Computed values

When substitutional As on the Te site (6-fold site) in rhombohedral Te4O9 [No. 148] (1 in 8) is calculated with r²SCAN (remark: doubtful: it includes the strain energy of another functional's geometry), the substitutional energy is 1.37 eV.
We ran HSE06 on substitutional Sb on the Se site (site 1 of 2) in triclinic MgGaAlSe2Te2 [No. 1] (1 in 10) and found that its substitutional energy is 2.28 eV.
When substitutional Br on the Te site (next to 2 Be and 2 Zn) in tetragonal BeZn3Te4 (beryllium zinc telluride) [No. 115] (1 in 16) is calculated with PET-OMAD-S (machine-learned potential), the substitutional energy is 0.17 eV.
We ran r²SCAN on substitutional O on the N site in trigonal Ti6N (titanium nitride) [No. 162] (1 in 4) and found that its substitutional energy is -1.91 eV.
When substitutional Mo on the Nb site (site 1 of 2) in monoclinic Hf2Nb3C5 (hafnium niobium carbide) [No. 12] (1 in 9) is calculated with SevenNet-l3i5 (machine-learned potential), the substitutional energy is 1.13 eV.
We ran SevenNet-0 (machine-learned potential) on substitutional Fe on the Ru site in cubic Ru2GeSi [No. 225] (1 in 16) and found that its substitutional energy is 0.60 eV.
When substitutional Mn on the Ir site (11-fold site) in trigonal Ir3Si2 (iridium silicide) [No. 164] (1 in 18) is calculated with MACE-MPA-0 (machine-learned potential), the substitutional energy is 0.95 eV.
When Pb substituting for Al in NiAs-type AlAs [P63/mmc] (1 in 18) is calculated with MACE-MPA-0 (machine-learned potential), the substitutional energy is 1.55 eV.
We ran r²SCAN on substitutional Te on the As site (site 2 of 4) in trigonal Al3B3As4Sb2 [No. 156] (1 in 12) and found that its substitutional energy is 0.85 eV.
When substitutional Al on the Ga site (next to 6 Cr, 4 Ga and 4 Mn) in tetragonal Cr-Mn-Ga compound Cr3MnGa2 [No. 99] (1 in 8) is calculated with r2SCAN+rVV10, the substitutional energy is -0.34 eV.
We ran MACE-MPA-0 (machine-learned potential) on substitutional Mn on the Sc site (14-fold site) in orthorhombic Mg-Sc compound Mg5Sc3 [No. 65] (1 in 12) and found that its substitutional energy is 0.95 eV.
We ran PET-OMat-S (machine-learned potential) on substitutional In on the Mg site (13-fold site) in monoclinic Mg-Rh-Ag compound Mg6RhAg [No. 12] (1 in 24) and found that its substitutional energy is 0.01 eV.
We ran LDA on substitutional Si on the P site in orthorhombic Ga6N3P2As [No. 21] (1 in 4) (remark: doubtful: it includes the strain energy of another functional's geometry) and found that its substitutional energy is 2.11 eV.
When substitutional Fe on the Se site in orthorhombic SrSeO3 [No. 62] (1 in 8) is calculated with GGA-PBEsol, the substitutional energy is 0.94 eV.
When substitutional Ga on the Ge site in hexagonal Co6BGe2 [No. 189] (1 in 6) is calculated with MS0 (remark: doubtful: it includes the strain energy of another functional's geometry), the substitutional energy is -0.40 eV.
When P substituting for O (next to 2 Ca, 1 La and 1 Nb) in Ca2LaNbO6 [R3] (1 in 18) is calculated with GGA-PBEsol, the substitutional energy is 6.28 eV.